Simulation summary

compound	symmetry	case	theory	energy of formation [eV]
AlScLu₂O₆	R3, No. 146	neutral Lu-site vacancy (V_Lu) (site 1 of 2), 40-atom cell, from the pure elements	r²SCAN	14.32